Computed values

r2SCAN+rVV10//rev-vdW-DF2 run on reaction Sc(Me-amd)3(g) + SiH3Cl(g) → ScSi(s) + 3 C2H4(g) + 6 HCN(g) + 11/2 H2(g) + HCl(g), Me-amd: N,N'-dimethylacetamidinate (remark: this method missed its lab check, putting depositions too far uphill) finished: reaction energy (electronic) = 16.61 eV, ΔG at 200 °C with each gas at 1 bar = 5.80 eV, ΔG at 300 °C with each gas at 1 bar = 3.91 eV, ΔG at 400 °C with each gas at 1 bar = 2.01 eV
r2SCAN+rVV10//rev-vdW-DF2 run on reaction of WCl6(g) with 3 H2(g) to give W(s) and 6 HCl(g) (remark: this method missed its lab check, putting depositions too far uphill) finished: reaction energy (electronic) = 1.15 eV, ΔG at 200 °C with each gas at 1 bar = -0.43 eV, ΔG at 300 °C with each gas at 1 bar = -0.75 eV, ΔG at 400 °C with each gas at 1 bar = -1.07 eV
optB88-vdW//rev-vdW-DF2 run on reaction Ir(hfac)(CO)2(g) + 1/2 Si2H6(g) → Ir(s) + SiH3OC(CF3)(CHC(CF3)(O))(g) + 2 CO(g), hfac: hexafluoroacetylacetonate (remark: this method missed its lab check, putting depositions too far uphill) finished: reaction energy (electronic) = 0.81 eV, ΔG at 200 °C with each gas at 1 bar = -0.39 eV, ΔG at 300 °C with each gas at 1 bar = -0.63 eV, ΔG at 400 °C with each gas at 1 bar = -0.86 eV
r2SCAN+rVV10//rev-vdW-DF2 run on reaction 13/6 [Al(N(CH3)2)3]2(g) + ZrCl4(g) → ZrAl3(s) + 4/3 AlCl3(g) + 13 CH3NCH2(g) + 13/2 H2(g) (remark: this method missed its lab check, putting depositions too far uphill) finished: reaction energy (electronic) = 24.68 eV, ΔG at 200 °C with each gas at 1 bar = 9.08 eV, ΔG at 300 °C with each gas at 1 bar = 6.34 eV, ΔG at 400 °C with each gas at 1 bar = 3.60 eV
RPBE//rev-vdW-DF2 run on the reaction 4/5 Ti5Si3(s) + TiCl4(g) → 3/5 Ti5Si4(s) + 2 TiCl2(s) (remark: this method missed its lab check, putting depositions too far uphill) finished: reaction energy (electronic) = 0.61 eV, ΔG at 200 °C with each gas at 1 bar = 1.83 eV, ΔG at 300 °C with each gas at 1 bar = 2.06 eV, ΔG at 400 °C with each gas at 1 bar = 2.30 eV
optB88-vdW//rev-vdW-DF2 run on reaction Ni(Me-amd)2(g) + 2 N2H4(g) → Ni(s) + 8 HCN(g) + 9 H2(g), Me-amd: N,N'-dimethylacetamidinate (remark: this method missed its lab check, putting depositions too far uphill) finished: reaction energy (electronic) = 10.80 eV, ΔG at 200 °C with each gas at 1 bar = -0.92 eV, ΔG at 300 °C with each gas at 1 bar = -2.84 eV, ΔG at 400 °C with each gas at 1 bar = -4.78 eV
RPBE//rev-vdW-DF2 run on reaction CoCp2(g) + 4 SiH3Cl(g) → CoSi2(s) + 2 SiCl2(g) + 5 C2H2(g) + 6 H2(g) (remark: this method missed its lab check, putting depositions too far uphill) finished: reaction energy (electronic) = 10.43 eV, ΔG at 200 °C with each gas at 1 bar = 4.39 eV, ΔG at 300 °C with each gas at 1 bar = 3.28 eV, ΔG at 400 °C with each gas at 1 bar = 2.15 eV